{"formula": "Bi4InO12Y3", "sg": "P1", "xc": "DFT-PBEsol", "remark": "doubtful", "hole effective mass (harmonic mean over directions) [m₀]": 2.442}
{"formula": "BiO5RbSr2", "sg": "Immm", "xc": "DFT-PBEsol", "remark": "doubtful", "hole effective mass (harmonic mean over directions) [m₀]": 2.480}
{"formula": "NbO4Rh", "sg": "P2/c", "xc": "BEEF-vdW", "hole effective mass (harmonic mean over directions) [m₀]": 1.587}
{"formula": "Cd4ZnSSe4", "sg": "R3m", "xc": "DFT (LDA)", "hole effective mass (harmonic mean over directions) [m₀]": 0.120}
{"formula": "ordered Mg0.2Hg0.4Zn0.4Te", "sg": "R3m", "xc": "DFT-r2SCAN", "hole effective mass (harmonic mean over directions) [m₀]": 0.154}
{"formula": "SrPbPt2F12", "sg": "R-3m", "xc": "DFT-PBEsol", "hole effective mass (harmonic mean over directions) [m₀]": 2.127, "mixing energy relative to PbPtF6 and SrPtF6 in the R-3m structure [meV atom⁻¹]": 0.063}
{"formula": "FeBi2HfO6", "sg": "P21/c", "xc": "r²SCAN+rVV10", "hole effective mass (harmonic mean over directions) [m₀]": 5.464, "highest spin moment of any atom [μB]": 3.545}
{"formula": "LiNbO3-type MgTiO3", "sg": "R3c", "xc": "r²SCAN+D3(BJ)", "hole effective mass (harmonic mean over directions) [m₀]": 1.956}
{"formula": "AsCs2H4O8P", "sg": "C2", "xc": "DFT-PBEsol", "remark": "doubtful", "hole effective mass (harmonic mean over directions) [m₀]": 5.386}
{"formula": "AsInMg2N4", "sg": "Pmn21", "xc": "DFT-PBEsol", "remark": "doubtful", "hole effective mass (harmonic mean over directions) [m₀]": 1.521}
{"formula": "AsBSi2", "sg": "I-42d", "xc": "LAK", "hole effective mass (harmonic mean over directions) [m₀]": 0.261}
{"formula": "ordered Cd0.6Zn0.4S0.2Se0.8", "sg": "R3m", "xc": "DFT-PBEsol", "hole effective mass (harmonic mean over directions) [m₀]": 0.244}
{"formula": "BaLaO6SrTa", "sg": "Cm", "xc": "SCAN", "remark": "doubtful", "hole effective mass (harmonic mean over directions) [m₀]": 3.277}
{"formula": "AlGaTe2", "sg": "Cm", "xc": "r²SCAN+D3(BJ)", "hole effective mass (harmonic mean over directions) [m₀]": 0.308, "Hill-averaged shear modulus GH [GPa]": 16.13, "Hill Young's modulus EH [GPa]": 39.77, "mixing energy relative to GaTe and AlTe in the R-3m structure [meV atom⁻¹]": -16.09, "Poisson's ratio (Hill)": 0.233}
{"formula": "ClI2Li2Tl", "sg": "I-42m", "xc": "HISS", "remark": "doubtful", "hole effective mass (harmonic mean over directions) [m₀]": 1.102}
{"formula": "ordered CrSeCl0.5I0.5", "sg": "Pmm2", "xc": "HSEsol", "hole effective mass (harmonic mean over directions) [m₀]": 0.388, "highest spin moment of any atom [μB]": 3.142}
{"formula": "Pb4SeSnTe4", "sg": "R-3m", "xc": "DFT (LDA)", "remark": "doubtful", "hole effective mass (harmonic mean over directions) [m₀]": 0.115}
{"formula": "Ag3AuC8K4", "sg": "Fmmm", "xc": "DFT-HSE06", "remark": "doubtful", "hole effective mass (harmonic mean over directions) [m₀]": 1.014}
{"formula": "K2TeI4", "sg": "I4/mmm", "xc": "DFT-PBEsol", "hole effective mass (harmonic mean over directions) [m₀]": 2.385, "Hill-averaged shear modulus GH [GPa]": 4.79, "Hill Young's modulus EH [GPa]": 12.29, "elastic tensor component C11 [GPa]": 25.90, "elastic tensor component C12 [GPa]": 5.72, "elastic tensor component C13 [GPa]": 2.88}
{"formula": "CdMg2Se2Te", "sg": "Cmc21", "xc": "PBEsol+D3", "hole effective mass (harmonic mean over directions) [m₀]": 0.430}
{"formula": "MgNiO3", "sg": "R-3", "xc": "DFT-r2SCAN", "remark": "doubtful", "hole effective mass (harmonic mean over directions) [m₀]": 5.284}
{"formula": "Mg2ZnHgTe4", "sg": "Pm", "xc": "DFT-PBEsol", "hole effective mass (harmonic mean over directions) [m₀]": 0.231, "Hill-averaged shear modulus GH [GPa]": 14.47, "Hill Young's modulus EH [GPa]": 38.80, "Γ-point frequency of the computational cell's topmost phonon branch [cm^-1]": 268.5, "mixing energy relative to MgHgTe2 and MgZnTe2 in the Pmn21 structure [meV atom⁻¹]": 1.916, "Poisson's ratio (Hill)": 0.341}
{"formula": "AgAuBa4F2O4", "sg": "C2/m", "xc": "DFT-r2SCAN", "remark": "doubtful", "hole effective mass (harmonic mean over directions) [m₀]": 6.406}
{"formula": "Fr2Te3", "sg": "Cmc21", "xc": "rMS-RPBEl", "hole effective mass (harmonic mean over directions) [m₀]": 1.615}